CH₃F adsorbate on the Si-terminated (021) surface of ZrSi₂ (axis setting c < a < b) by optB88-vdW//rev-vdW-DF2 (remark: the same calculation in rev-vdW-DF2 missed its lab check on binding energies) -> free energy of adsorption with harmonic vibrational contributions at 200 °C and 10 Pa 0.72 eV, free energy of adsorption with harmonic vibrational contributions at 300 °C and 10 Pa 0.92 eV, free energy of adsorption with harmonic vibrational contributions at 400 °C and 10 Pa 1.13 eV
RuH₂(PF₃)₄(ads) on RuAl(110) with Al/Ru termination by optB88-vdW//rev-vdW-DF2 (remark: the same calculation in rev-vdW-DF2 missed its lab check on binding energies; a pose with a barely broken bond is lower; some starts fell apart, so it may be short-lived) -> free energy of adsorption with harmonic vibrational contributions at 200 °C and 10 Pa 0.06 eV, free energy of adsorption with harmonic vibrational contributions at 300 °C and 10 Pa 0.36 eV, free energy of adsorption with harmonic vibrational contributions at 400 °C and 10 Pa 0.65 eV
Al(C₂H₅)₂I adsorbate on γ-phase TiAl(110) with Al termination by r2SCAN+rVV10//rev-vdW-DF2 (remark: the same calculation in rev-vdW-DF2 missed its lab check on binding energies; some starts fell apart, so it may be short-lived; the slab's lower magnetic state isn't used) -> free energy of adsorption with harmonic vibrational contributions at 200 °C and 10 Pa -0.23 eV, free energy of adsorption with harmonic vibrational contributions at 300 °C and 10 Pa 0.06 eV, free energy of adsorption with harmonic vibrational contributions at 400 °C and 10 Pa 0.34 eV
MoCl₄ adsorbed on tetragonal MoSi₂(110) with mixed Mo/Si termination by RPBE//rev-vdW-DF2 (remark: the same calculation in rev-vdW-DF2 missed its lab check on binding energies) -> free energy of adsorption with harmonic vibrational contributions at 200 °C and 10 Pa -1.60 eV, free energy of adsorption with harmonic vibrational contributions at 300 °C and 10 Pa -1.31 eV, free energy of adsorption with harmonic vibrational contributions at 400 °C and 10 Pa -1.02 eV
CH₃CH(CH₃)NCHCHNC(CH₂)CH₃ adsorbed on the NiSi (010) facet terminated by nickel and silicon (b axis shortest, c axis longest) by rev-vdW-DF2 (remark: this method missed its lab check on binding energies) -> free energy of adsorption with harmonic vibrational contributions at 200 °C and 10 Pa -2.46 eV, free energy of adsorption with harmonic vibrational contributions at 300 °C and 10 Pa -2.12 eV, free energy of adsorption with harmonic vibrational contributions at 400 °C and 10 Pa -1.77 eV
PtF₂ adsorbed on the Pt (111) facet by rev-vdW-DF2 (remark: this method missed its lab check on binding energies) -> free energy of adsorption with harmonic vibrational contributions at 200 °C and 10 Pa -1.51 eV, free energy of adsorption with harmonic vibrational contributions at 300 °C and 10 Pa -1.25 eV, free energy of adsorption with harmonic vibrational contributions at 400 °C and 10 Pa -1.00 eV
CH₂CHNCH₂/Ni₂Al₃(101̄1) (Al-terminated) by RPBE//rev-vdW-DF2 (remark: the same calculation in rev-vdW-DF2 missed its lab check on binding energies) -> free energy of adsorption with harmonic vibrational contributions at 200 °C and 10 Pa -0.87 eV, free energy of adsorption with harmonic vibrational contributions at 300 °C and 10 Pa -0.58 eV, free energy of adsorption with harmonic vibrational contributions at 400 °C and 10 Pa -0.28 eV
MeCpH adsorbed on Si-terminated HfSi(210) (axes b < c < a), MeCpH: 1-methylcyclopentadiene by r2SCAN+rVV10//rev-vdW-DF2 (remark: the same calculation in rev-vdW-DF2 missed its lab check on binding energies) -> free energy of adsorption with harmonic vibrational contributions at 200 °C and 10 Pa 0.06 eV, free energy of adsorption with harmonic vibrational contributions at 300 °C and 10 Pa 0.35 eV, free energy of adsorption with harmonic vibrational contributions at 400 °C and 10 Pa 0.63 eV